Computed values

missing O atom near the interface of amorphous Hf$_{0.5}$Zr$_{0.5}$O$_2$ with amorphous SiO$_2$ (layer: amorphous Hf$_{0.5}$Zr$_{0.5}$O$_2$, distance from interface 1: 5.6 Å, bonded atoms: 3 Zr) was studied in TASK (remark: one site in one model; not converged with the cell's size; the same calculation in HSE06 missed its lab check), where its effective correlation energy U (negative for negative-U behavior), charge state 0 equals 0.25 eV and its effective correlation energy U (negative for negative-U behavior), charge state -1 equals 0.21 eV.
Within HSE06 (relaxed in HSE06), interstitial oxygen in amorphous InGaZnO$_4$ quenched at 270 K/ps (site with a peroxide local minimum at q = 0, O–cation distances 1.91 Å (Zn) and 1.98 Å (Zn) at one end, 1.91 Å (Ga) and 2.16 Å (Zn) at the other) (remark: a learned potential made the glass; not checked against measurements, and a related check on crystals missed; one site in one model) is found to have a correlation energy U of -0.78 eV.
Within TASK, an unsaturated bond on a Si atom bonded to three C atoms, close to the interface of SiO$_2$ on 4H-SiC(1$\bar{1}$00) (0.4 Å on the 4H-SiC side of interface 2) (remark: one site in one model; a nearby site is lower; a lower state of another sort isn't counted; the same calculation in HSE06 failed its lab check) is found to have an effective correlation energy U (negative for negative-U behavior), charge state 0 of 0.40 eV.
Within HSE06 (relaxed in HSE06), an interstitially incorporated O$_2$ molecule in amorphous indium-gallium oxide (In:Ga molar ratio of 1:2) (next to a cavity, relaxed structure at charge 0: triplet O$_2$ bound to In through one O at 2.61 Å, second O not metal-bound) (remark: a learned potential made the glass; not checked against measurements, and a related check on crystals missed; one site in one model) is found to have a correlation energy U of 0.17 eV.
Within HISS, interstitial H near the interface of amorphous Al2O3 on amorphous InGaZn4O7 (3.9 Å into the amorphous Al2O3 from interface 1, bonded to 1 O at charge +1, bonded to 2 Al at charge -1) (remark: one site in one model; the same calculation in HSE06 missed its lab check) is found to have an effective correlation energy U (negative for negative-U behavior), charge state 0 of -4.03 eV.
Within HSE06, interstitial O in amorphous In-Ga-Zn oxide (In:Ga:Zn = 1:3:6) (at a site where it rests at charge 0 as a peroxide ion, with O bonded to Ga at 1.92 Å, Zn at 2.23 Å, and O bonded to Ga at 1.92 Å, Ga at 1.94 Å) (remark: a learned potential made the glass; not checked against measurements, and a related check on crystals missed; a single hole may be bound too weakly; one site in one model; a lower form of another sort isn't counted) is found to have a correlation energy U of -1.09 eV.
Within HSE06, a substitutional nitrogen impurity (N_O) in amorphous In-Ga-Zn-O of composition In:Ga:Zn = 4:2:3 (parent site O, CN = 4: Zn (1.94 Å), In (2.12, 2.24, 2.28 Å)) (remark: a learned potential made the glass; not checked against measurements, and a related check on crystals missed; a single hole may be bound too weakly; one site in one model) is found to have a correlation energy U of -0.35 eV.
Within HISS, a substitutional nitrogen impurity (N_O) in amorphous In-Ga-Zn-O of composition In:Ga:Zn = 1:3:2 (O site, originally CN = 3 with r(O–Ga) = 1.86, 1.89 Å and r(O–In) = 2.19 Å) (remark: a learned potential made the glass; not checked against measurements, and a related check on crystals missed; a single hole may be bound too weakly; one site in one model; includes a lasting rearrangement of the glass) is found to have a correlation energy U of -0.81 eV.
a substitutional nitrogen impurity (N_O) in amorphous In-Ga-Zn-O of composition In:Ga:Zn = 1:1:4 (parent site O, CN = 3: Ga (1.83 Å), Zn (1.98 Å), In (2.05 Å)) was studied in DD-PBE0 (remark: a learned potential made the glass; not checked against measurements, and a related check on crystals missed; a single hole may be bound too weakly; one site in one model), where its correlation energy U equals 0.20 eV.
self-trapped holes (a peroxide at charge +2) in amorphous Ga-Zn oxide (Ga:Zn = 2:1) (on atoms within a few Å of an O site at the top of the valence band, originally bonded to Ga at 1.82 Å, Zn at 1.90 Å, Zn at 1.94 Å) was studied in HSE06 (relaxed in HSE06) (remark: a learned potential made the glass; not checked against measurements, and a related check on crystals missed; one site in one model; a lower form of another sort isn't counted), where its correlation energy U equals -1.22 eV.
O interstitial in an amorphous Ga-Zn mixed oxide (Ga:Zn = 1:1 by moles of metal) (at a site where it rests at charge 0 as a peroxide ion, with O bonded to Ga at 1.94 Å, Zn at 2.05 Å, Zn at 2.06 Å, and O bonded to Zn at 1.95 Å, Zn at 2.33 Å, Zn at 2.41 Å) was studied in HISS (remark: a learned potential made the glass; not checked against measurements, and a related check on crystals missed; a single hole may be bound too weakly; one site in one model), where its correlation energy U equals -0.48 eV.
Within r2SCAN, an interstitially incorporated O$_2$ molecule in amorphous indium-zinc oxide (In:Zn molar ratio of 1:5) (site: beside a void, form at q = 0: triplet O$_2$, metal bonds: none on the first O, Zn at 2.34 Å on the second O) (remark: a learned potential made the glass; not checked against measurements, and a related check on crystals missed; one site in one model; includes a lasting rearrangement of the glass) is found to have a correlation energy U of 1.37 eV.
an interstitial O2 molecule in amorphous In-Ga-Zn oxide (In:Ga:Zn = 4:1:1) (at a site beside a void where it rests at charge 0 as a triplet O2 molecule, with O bonded to no metal, and O bonded to In at 2.59 Å) was studied in HSE06 (relaxed in HSE06) (remark: a learned potential made the glass; not checked against measurements, and a related check on crystals missed; one site in one model), where its correlation energy U equals 0.55 eV.
interstitial-type H defect near the boundary of non-crystalline HfO$_2$ on non-crystalline SiO$_2$ (0.7 Å from interface 2 in a-SiO$_2$, bonded to 1 O for q = +1 and to 1 Hf for q = -1) was studied in r2SCAN (remark: one site in one model; the H stays a proton, with its electrons on the stack's own atoms; its depth differs with its charge; the same calculation in HSE06 missed its lab check), where its effective correlation energy U (negative for negative-U behavior), charge state 0 equals -2.99 eV.
Within r2SCAN, a near-interface dangling-bond defect on a Si atom bonded to two other Si atoms and one O, in Al-doped HfO$_2$/SiO$_2$ on (001) silicon (0.6 Å deep in Si, interface 1, top SiO$_2$/Si(001) interface) (remark: one site in one model; the same calculation in HSE06 failed its lab check) is found to have an effective correlation energy U (negative for negative-U behavior), charge state 0 of 0.89 eV.
the +2 charge state of the peroxide created when holes self-trap in amorphous 2:1:1 In-Ga-Zn oxide (on atoms within a few Å of an O site at the VBM, initially bonded to Ga (1.84 Å), Zn (1.87 Å) and Zn (1.89 Å)) was studied in HSE06 (relaxed in HSE06) (remark: a learned potential made the glass; not checked against measurements, and a related check on crystals missed; one site in one model), where its correlation energy U equals -0.35 eV.